compound & symmetry & case & theory & result \\
\hline
tantalum tungsten sulfide (TaWS4) & P-6m2, #187 & neutral vacant tungsten site (Va_W), 24 atoms/cell & DFT-LDA & near-Fermi-level density of states (DOS, window half-width ≈ 0.4 eV) 0.650 states/eV per atom \\
Fe-Pd-Au compound FePd6Au & P4/mmm, #123 & platinum dopant on a gold site (Pt_Au), sublattice concentration 1/4 & DFT (PBE) & near-Fermi-level density of states (DOS, window half-width ≈ 0.4 eV) 1.001 states/eV per atom; spin polarisation of the electronic states near the Fermi level -28.53 %; total spin magnetic moment of the cell 19.92 Bohr magnetons; largest atomic spin magnetic moment 3.304 Bohr magnetons \\
cobalt nickel silicide (Co3NiSi8) & Pm-3m, #221 & germanium dopant on a silicon site (Ge_Si), sublattice concentration 1/16 & DFT (PBEsol) & near-Fermi-level density of states (DOS, window half-width ≈ 0.4 eV) 0.274 states/eV per atom \\
Li-Y-Cu compound LiYCu4 & F-43m, #216 & - & DFT (PBEsol) & near-Fermi-level density of states (DOS, window half-width ≈ 0.4 eV) 0.510 states/eV per atom \\